Simulation summary

DFT-r2SCAN gives an O atom (bonded to 2 In, 1 Ga and 1 Zn; to 1 In, 1 Ga and 1 Zn without the defect; 3.89 Å from the defect) at interstitial H (charge -1; as a hydroxyl; nearest metals Ga at 2.5 Å, In at 2.7 Å, Ga at 3.2 Å, In at 3.2 Å and Ga at 3.5 Å) in amorphous oxide with a metal composition of In:Ga:Zn = 2:2:1 (remark: not checked against measurements; a learned potential made the glass; it may ionize in a larger cell; metals trap two of the electrons, and in HSE06 such forms are almost never as stable as charge +1; includes a lasting rearrangement of the glass; without the cell's charged background, about 0.2 eV higher per unit of positive charge; with the core hole its sign may differ) an O 1s binding energy shift in the initial-state approximation, relative to the O mean in the pristine film of 0.48 eV and an O 1s BE shift (initial state only, same atom, defective minus pristine) of 0.09 eV. transition-state theory with Eckart tunneling on PW6B95-D3(BJ)//ωB97X-D3(BJ) gives the gas-phase reaction MoO2Br2 + cyclo[NHSiH2NHSiH2] → MoO2(NHSiH2NHSiH2Br)Br (second reactant: a molecular model of a silazane ring of two Si; surface modeled: silicon nitride) (remark: not checked against measurements; a structure keeps a stray imaginary mode; overstated, as the saddle lies below the reactants) a log10 k_HPL at 100 °C (k in cm³/molecule/s) of -15.6, a log10 k_HPL at 200 °C (k in cm³/molecule/s) of -15.7, a log10 k_HPL at 300 °C (k in cm³/molecule/s) of -15.7 and a log10 k_HPL at 400 °C (k in cm³/molecule/s) of -15.6. DFT-r2SCAN predicts that wz-Al₀.₆₇Sc₀.₃₃N:Ca,Ti with 4.17% Ca and 4.17% Ti as percentages of all cation sites (zero stress, one Al₂₈Sc₁₆Ti₂Ca₂N₄₈ special quasirandom structure (SQS)) (remark: the same calculation in r2SCAN+rVV10 missed its lab check) has a thickness-extensional coupling factor squared, k_t² of 20.6 %. HSE06 on r²SCAN geometries gives an O atom (bonded to 2 In and 2 Zn; 2.98 Å from the defect) at an O vacancy holding two H (charge 0; as two H on metals; the missing O was bonded to 2 In, 1 Ga and 1 Zn; nearest metals Ga at 1.7 Å, Zn at 2.0 Å, In at 2.2 Å, In at 2.6 Å and Zn at 3.3 Å) in a-InGaZnO₄ (cooling rate 3 K/ps) (remark: such values missed their lab check; a learned potential made the glass) a nuclear quadrupole coupling constant C_Q of ¹⁷O of -1.77 MHz. HSE06 on r²SCAN geometries predicts that an O atom (bonded to 1 In and 3 Zn at 1.93 to 2.19 Å) in amorphous oxide with a metal composition of In:Ga:Zn = 5:1:6 (quenched, defect-free, sample ID 1) (remark: such values missed their lab check; a learned potential made the glass) has a nuclear quadrupole coupling constant C_Q of ¹⁷O of -2.46 MHz. B3LYP-D4/C-PCM with no outer waters predicts that [Zn(C₆H₅O)(H₂O)₅]⁺(aq) (octahedral, singlet, ligand bound by 1 phenolic O; ligand, in any protonation state: phenolate) has a bond length from Zn to the ligand's phenolic O of 1.983 Å, a shortest Zn–O(water) distance of 2.150 Å and a maximum Zn–O(water) bond length of 2.176 Å. r²SCAN+rVV10 predicts that Zn_4 cluster supported on a WSe₂ monolayer (lowest-energy 2D structure, lying flat) has a shortest Zn-Zn distance in the cluster of 2.60 Å, a nearest-neighbour distance to surface Se of 3.07 Å, a Q_Bader of the cluster of 0.26 e, a net spin magnetization of the cluster by Hirshfeld partitioning of 0.0 μB and an energy to detach the cluster from the support with its shape held frozen (positive if bound) of 1.12 eV. HSE06 (partly with r²SCAN force constants) + T-matrix and Boltzmann transport predicts that a Hf dopant on a Si site (Hf_{Si}) in 3C-SiC (neutral, defect concentration 1 × 10²⁰ cm⁻³) (remark: the same calculation in r2SCAN missed its lab check; from a small supercell, whose images affect the defect strongly) has a 200 K lattice thermal conductivity of 204 W/mK, a 400 K lattice thermal conductivity of 147 W/mK and a 600 K lattice thermal conductivity of 113 W/mK. r²SCAN on r²SCAN+rVV10 geometries predicts that a C atom (bonded to O and Ru, and to 3 Ru of the surface; one of 3 alike) of intact adsorbed tricarbonyl(2,3-dimethylbutadiene)ruthenium on O(2×2)/Ru(0001) surface with hcp-site O at 1/4 ML coverage (adsorbed at an areal density of 0.99/nm²) (remark: at best metastable, as a reacted form is lower) has an initial-state Bader charge of C (no core hole) of 0.48 e, a Bader charge on C in the core-hole state, including the charge of the hole of -0.22 e, a ΔN_Bader of the adsorbate (core-hole state minus ground state, overestimates charge transfer) of 1.08 and a full span of initial-state C 1s XPS shifts within the set of like atoms (highest − lowest) of 0.12 eV. r²SCAN+rVV10 gives the reaction Si-OH + H2 → Si-H + H2O of one molecule with one Si-OH bond in amorphous Si₃₆O₇₅H₆ cell representing SiO₂ with one OH per six silicon atoms (at one 1.62 Å bond picked as typical, with the attacked Si bonded to 4 O, and the leaving O to 1 H and 1 Si at an angle of 124° to the bond, before the molecule comes) (remark: the glass is a bond-switching model) a Bader atomic charge Q of the attacked silicon centre of 3.26 e and an atoms-in-molecules (AIM) net charge of the leaving oxygen of -1.48 e. r²SCAN+rVV10 predicts that WF₆ on β-Si₃N₄(0001) with surface coverages of 6.0 NH₂/nm² and 6.0 NH/nm² (0.67 intact molecules per nm²) has a closest bonding distance of adsorbate W to surface N of 2.21 Å, a shortest donor-H-to-acceptor distance in N-H···F hydrogen bonds from the surface of 2.15 Å and a largest W-F bond length change upon adsorption of 0.050 Å. RPBE//rev-vdW-DF2 predicts that the reaction COH* → CO* + H* on Ni/Si-terminated NiSi(111) has an activation barrier relative to the adsorbed reactant of 0.68 eV. CCSD(T)//ωB97X-D3(BJ) predicts that the gas-phase protolysis MoO2I2 + HCl → MoO2ClI + HI (remark: the same calculation in ωB97M-V missed its lab check on transition metals' reaction enthalpies) has a ΔrH(298 K) of 7.8 kJ/mol. DFT-PBEsol predicts that molybdenum atoms randomly occupying aluminum lattice sites in rhombohedral Al₅Mo (R3̄c, #167) (8% of Al sites, equivalent to 6.2 per 100 total lattice sites) has a volumetric mass density of 4.70 g/cm^3 and a relative volume difference from the pristine crystal with the same number of sites (uncertain by 0.5 percentage points or more) of -0.2 %. DD-RSH-CAM gives K on Zn's site in wurtzite ZnO (P63mc) (remark: a lower state may be missing; this method missed its lab check on levels) a zero-phonon transition energy for electron capture by the q = 0 defect of 2.39 eV, a lattice relaxation energy for electron capture by the 0 charge state of 1.08 eV, an average phonon energy ⟨ħω⟩ for electron trapping at a defect of charge 0 of 43 meV, a lower bound to the Huang-Rhys S factor for electron capture at a centre in charge state 0 of 25.0, a classical barrier for electron capture by multiphonon emission at a center of charge 0 of 0.40 eV and a free-to-bound emission peak (radiative electron capture, initial q = 0) of 1.31 eV. RPBE-D3//r²SCAN+rVV10 gives H₂ adsorbed on Si₀.₅Ge₀.₅(100) with OH on the Si and H on the Ge of each dimer, on alternate sides of the row (0.82 intact molecules per nm²) (remark: not checked against measurements; one random arrangement of the alloy) an E_ads (negative for stable adsorption) of -0.09 eV. HSE06 ΔSCF on r²SCAN geometries predicts that an In atom (with a share of the trapped electrons; neighbours O at 2.19, 2.19, 2.19 and 2.37 Å; nearest metal In at 2.86 Å; 2.92 Å from the defect) at an O vacancy holding one H (charge -1; as H on metal; the missing O was bonded to 1 In and 2 Zn; nearest metals Zn at 1.9 Å, Zn at 2.3 Å, Zn at 2.9 Å, In at 2.9 Å and Zn at 3.3 Å) in amorphous oxide with a metal composition of In:Ga:Zn = 1:1:2 (remark: not checked against measurements; a learned potential made the glass; it may ionize in a larger cell; metals trap two of the electrons, and in HSE06 such forms are almost never as stable as charge +1; includes a lasting rearrangement of the glass; without the cell's charged background, about 0.2 eV higher per unit of positive charge) has an EB(In 3d) − ⟨EB(In 3d, defect-free film)⟩ of -0.63 eV. r²SCAN-D4//ωB97X-D3(BJ) predicts that the pre-reaction complex of the gas-phase ligand exchange SiH(CH₃)₃ + Al(CH₃)₃ → Si(CH₃)₄ + AlH(CH₃)₂ (singlet state) (remark: not checked against measurements) has a H(298 K) − ΣH(free reactants, 298 K) of -32.4 kJ/mol. rev-vdW-DF2 predicts that Al(N(CH3)2)(acac) adsorbed on Al/Ni-terminated NiAl(110) (acac: acetylacetonate) (remark: this method missed its lab check) has a formation energy relative to Al(s), CH₄(g), H₂O(g), NH₃(g) and H₂(g) of 3.13 eV. RPBE//rev-vdW-DF2 gives the reaction AlH(CH3)2Cl* → Al(CH3)2Cl* + H* on Al-terminated θ-CuAl2(001) (remark: this method puts whole depositions too far uphill; an adsorbate has partly split) a ΔrE for separately adsorbed species of 0.14 eV. DFT-r2SCAN predicts that a Ga atom (bonded to 4 O; 3.49 Å from the defect) at interstitial H (charge -1; as a hydroxyl; nearest metals Ga at 2.4 Å, Zn at 2.5 Å, Zn at 2.5 Å, Zn at 2.6 Å and Zn at 3.0 Å) in amorphous gallium zinc oxide with an atomic Ga:Zn ratio of 1:2 (remark: such values missed their lab check; a learned potential made the glass; it may ionize in a larger cell; metals trap two of the electrons, and in HSE06 such forms are almost never as stable as charge +1) has a gallium-71 quadrupolar coupling C_Q of 24.7 MHz and an EFG asymmetry parameter η of 0.51. optB88-vdW//r²SCAN+rVV10 predicts that the reaction O-[C3H9Si]* + Ru(EtCp)(dmpd) → O-Ru(EtCp)* + [C3H9Si]dmpd (Ru(EtCp)(dmpd) = (2,4-dimethylpentadienyl)(ethylcyclopentadienyl)ruthenium) at a full inhibitor layer of (dimethylamino)trimethylsilane (bound by SiMe3(NMe2) + H* → SiC3H9* + C2H7N; 0.7 per nm²) on methylated amorphous SiO₂ with 2.8 Si-CH₃/nm² and 1.4 OH/nm² (model of SiOCH) (A = 1.45 nm² per cell) (remark: not checked against measurements; one patch of a glass that a learned potential made; the slab may have a lower form) has an ETS − E(separated reactants) of 2.23 eV, an activation barrier relative to the adsorbed state of 3.15 eV, an energy change of reaction from isolated reactants to adsorbed products of 0.90 eV and a ΔE_rxn (separated reactants → separated products) of 2.70 eV. LDA on r²SCAN+rVV10 geometries predicts that the La_Hf point defect in Pca21-HfO₂, located at the 90° domain wall (head-to-tail configuration, wall plane (011)) (twin law (a,b,c) → (a,c,b), defect of charge -1 at (0, 0, 0) in the nonpolar parent-phase cell, 1 defect/74 Å² of wall) (remark: not checked against measurements; the periodic cell distorts the wall's potential step; uncorrected for its images' field, which can attract the wall) has an absolute difference in defect energy between the two domains of 0.001 eV. HSE06 on r²SCAN geometries gives a Ga atom (neighbours O at 1.84, 1.90 and 1.91 Å; nearest metal Zn at 2.74 Å; 1.82 Å from the defect) with the most spin in its sphere at an O vacancy (charge +1; the missing O was bonded to 2 Ga and 1 Zn; nearest metals Zn at 1.5 Å, Ga at 1.8 Å, Ga at 3.0 Å, Ga at 3.1 Å and Ga at 3.3 Å) in amorphous gallium zinc oxide with an atomic Ga:Zn ratio of 1:1 (remark: a learned potential made the glass; this form is never the stable one in HSE06) a local s spin magnetization inside the PAW sphere of 0.122 electrons, an α minus β p-electron population in the atom's PAW sphere of 0.105 electrons and an atomic d spin population ρd within the PAW radius of 0.006 electrons.